Simulation summary

With PW6B95-D3(BJ)//ωB97X-D3(BJ), we obtain for the product complex of the gas-phase ligand exchange Co(Me-amd)2 + Zn(C2H5)2 → Co(Me-amd)(C2H5) + Zn(Me-amd)(C2H5) (quartet; Me-amd: N,N'-dimethylacetamidinate) (remark: not checked against measurements) a ΔH(298 K) relative to separated reactants of -75.2 kJ mol⁻¹.

Calculations on the etch step ClF3(g) → ClF (near the surface, with no covalent bond to it) + F (on 1 Ge) + F (on 1 Si) (ClF3 breaking its Cl-F bond) on bare (100) surface of Si₀.₅Ge₀.₅, p(2×2) reconstructed with tilted dimers (1.22 nm² supercell) with r2SCAN+rVV10 (remark: not checked against measurements; no saddle was found; one random arrangement of the alloy) yield a reaction barrier relative to the initial structure of the pathway of 0.00 eV.